First-principles data

Formula  Symmetry  System  Functional  Result
CaBi2SnO8  Cmmm  at 300 K  r²SCAN  a-axis lattice thermal conductivity 13 W/m-K; κ$_L$ along b 8.4 W/m-K; lattice part of the thermal conductivity along c 15 W/m-K
O$_2$Sm$_2$Te  I4/mmm, No. 139  evaluated at temperature T = 300 K  r²SCAN  lattice contribution to the thermal conductivity 6.1 W/m-K; isotope-pure lattice thermal conductivity (LTC) 6.2 W/m-K; lattice thermal conductivity at a grain size of 100 nm 4.8 W/m-K; lattice thermal diffusivity α$_L$ 3.5 mm²/s; volumetric heat capacity at constant volume 1.76 MJ/(m³ K); specific-heat-weighted anharmonic phonon linewidth in percent of frequency 1.6
Mg$_{14}$MnNiO$_{16}$  P4/mmm, No. 123  evaluated at temperature T = 600 K  r2SCAN+U  a-axis lattice thermal conductivity 13 W/m-K; κ$_L$ along b 13 W/m-K; lattice part of the thermal conductivity along c 13 W/m-K
Ba$_2$S$_2$SnTe$_2$  P2$_1$/m, No. 11  evaluated at temperature T = 300 K  r2SCAN+rVV10  a-axis lattice thermal conductivity 0.71 W/m-K; κ$_L$ along b 0.78 W/m-K; lattice part of the thermal conductivity along c 0.78 W/m-K
HfO$_6$SnTi  P4$_2$nm, No. 102  evaluated at temperature T = 600 K  r²SCAN  lattice contribution to the thermal conductivity 4.1 W/m-K; isotope-pure lattice thermal conductivity (LTC) 4.1 W/m-K; lattice thermal conductivity at a grain size of 100 nm 3.3 W/m-K; lattice thermal diffusivity α$_L$ 1.3 mm²/s; volumetric heat capacity at constant volume 3.27 MJ/(m³ K); specific-heat-weighted anharmonic phonon linewidth in percent of frequency 5.2
δ-Ho$_2$O$_7$Si$_2$  Pnma, No. 62  evaluated at temperature T = 300 K  r²SCAN  a-axis lattice thermal conductivity 4.8 W/m-K; κ$_L$ along b 6.2 W/m-K; lattice part of the thermal conductivity along c 5.8 W/m-K
B8O  Pm  at 300 K  r²SCAN  lattice contribution to the thermal conductivity 110 W/m-K; isotope-pure lattice thermal conductivity (LTC) 120 W/m-K; lattice thermal conductivity at a grain size of 100 nm 29 W/m-K; lattice thermal diffusivity α$_L$ 48 mm²/s; volumetric heat capacity at constant volume 2.34 MJ/(m³ K); specific-heat-weighted anharmonic phonon linewidth in percent of frequency 0.15
AlCr$_4$PdS$_8$  I$\bar{4}$m2, No. 119  evaluated at temperature T = 600 K  r²SCAN  lattice contribution to the thermal conductivity 4.3 W/m-K; isotope-pure lattice thermal conductivity (LTC) 4.3 W/m-K; lattice thermal conductivity at a grain size of 100 nm 2.7 W/m-K; lattice thermal diffusivity α$_L$ 1.9 mm²/s; volumetric heat capacity at constant volume 2.25 MJ/(m³ K); specific-heat-weighted anharmonic phonon linewidth in percent of frequency 1.6
Ba$_2$O$_8$Zr$_3$  C2/m, No. 12  evaluated at temperature T = 300 K  r²SCAN  a-axis lattice thermal conductivity 3.8 W/m-K; κ$_L$ along b 4.5 W/m-K; lattice part of the thermal conductivity along c 5.6 W/m-K
Nd3WO6(BO3)  P63  at 300 K  r²SCAN  a-axis lattice thermal conductivity 2.6 W/m-K; κ$_L$ along b 2.6 W/m-K; lattice part of the thermal conductivity along c 2.9 W/m-K
hexagonal tungsten silicide  -  evaluated at temperature T = 600 K  r²SCAN  lattice contribution to the thermal conductivity 6.9 W/m-K; isotope-pure lattice thermal conductivity (LTC) 7.0 W/m-K; lattice thermal conductivity at a grain size of 100 nm 5.0 W/m-K; lattice thermal diffusivity α$_L$ 2.3 mm²/s; volumetric heat capacity at constant volume 2.98 MJ/(m³ K); specific-heat-weighted anharmonic phonon linewidth in percent of frequency 1.6
VO2F  Pnma  at 600 K  r2SCAN+rVV10  κ$_L$ along b 5.0 W/m-K
CaNiO$_7$P$_2$  P$\bar{1}$, No. 2  evaluated at temperature T = 600 K  r2SCAN+U  a-axis lattice thermal conductivity 1.5 W/m-K; κ$_L$ along b 1.8 W/m-K; lattice part of the thermal conductivity along c 1.4 W/m-K
FGaO$_4$S  C2/c, No. 15  evaluated at temperature T = 600 K  r²SCAN  a-axis lattice thermal conductivity 3.0 W/m-K; κ$_L$ along b 1.5 W/m-K; lattice part of the thermal conductivity along c 2.6 W/m-K
CuRbS$_4$Y$_2$  Cmcm, No. 63  evaluated at temperature T = 600 K  r²SCAN  lattice contribution to the thermal conductivity 1.5 W/m-K; isotope-pure lattice thermal conductivity (LTC) 1.5 W/m-K; lattice thermal conductivity at a grain size of 100 nm 1.2 W/m-K; lattice thermal diffusivity α$_L$ 0.89 mm²/s; volumetric heat capacity at constant volume 1.74 MJ/(m³ K); specific-heat-weighted anharmonic phonon linewidth in percent of frequency 4.6
CrTiAsO6  P-31c  at 600 K  r2SCAN+U  a-axis lattice thermal conductivity 6.7 W/m-K; κ$_L$ along b 6.7 W/m-K; lattice part of the thermal conductivity along c 6.1 W/m-K
BiCuS$_4$Zr  Imma, No. 74  evaluated at temperature T = 300 K  r²SCAN  a-axis lattice thermal conductivity 2.5 W/m-K; κ$_L$ along b 2.1 W/m-K; lattice part of the thermal conductivity along c 2.4 W/m-K
BeLa$_3$S$_7$V  P6$_3$, No. 173  evaluated at temperature T = 300 K  r²SCAN  a-axis lattice thermal conductivity 1.4 W/m-K; κ$_L$ along b 1.4 W/m-K; lattice part of the thermal conductivity along c 2.5 W/m-K
B$_2$Ba$_2$CaO$_6$  R$\bar{3}$m, No. 166  evaluated at temperature T = 300 K  r²SCAN  lattice contribution to the thermal conductivity 1.2 W/m-K; isotope-pure lattice thermal conductivity (LTC) 1.2 W/m-K; lattice thermal conductivity at a grain size of 100 nm 1.2 W/m-K; lattice thermal diffusivity α$_L$ 0.58 mm²/s; volumetric heat capacity at constant volume 2.10 MJ/(m³ K); specific-heat-weighted anharmonic phonon linewidth in percent of frequency 7.8
InNi$_2$O$_6$Sb  R3, No. 146  evaluated at temperature T = 300 K  r2SCAN+U  a-axis lattice thermal conductivity 13 W/m-K; κ$_L$ along b 13 W/m-K; lattice part of the thermal conductivity along c 14 W/m-K
barium cyanate  R$\bar{3}$c, No. 167  evaluated at temperature T = 300 K  r²SCAN  a-axis lattice thermal conductivity 1.5 W/m-K; κ$_L$ along b 1.5 W/m-K; lattice part of the thermal conductivity along c 1.2 W/m-K
Ba$_2$La$_2$Se$_5$  Cmce, No. 64  evaluated at temperature T = 300 K  r2SCAN+rVV10  lattice contribution to the thermal conductivity 1.3 W/m-K; isotope-pure lattice thermal conductivity (LTC) 1.3 W/m-K; lattice thermal conductivity at a grain size of 100 nm 1.1 W/m-K; lattice thermal diffusivity α$_L$ 0.98 mm²/s; volumetric heat capacity at constant volume 1.34 MJ/(m³ K); specific-heat-weighted anharmonic phonon linewidth in percent of frequency 1.9
epsilon-vanadium oxyphosphate  Cc, No. 9  evaluated at temperature T = 600 K  r²SCAN  lattice contribution to the thermal conductivity 2.9 W/m-K; isotope-pure lattice thermal conductivity (LTC) 2.9 W/m-K; lattice thermal conductivity at a grain size of 100 nm 2.5 W/m-K; lattice thermal diffusivity α$_L$ 0.95 mm²/s; volumetric heat capacity at constant volume 3.05 MJ/(m³ K); specific-heat-weighted anharmonic phonon linewidth in percent of frequency 3.6
AgAlGeSe4  I-4  at 600 K  r2SCAN+rVV10  a-axis lattice thermal conductivity 1.1 W/m-K; κ$_L$ along b 1.1 W/m-K; lattice part of the thermal conductivity along c 1.1 W/m-K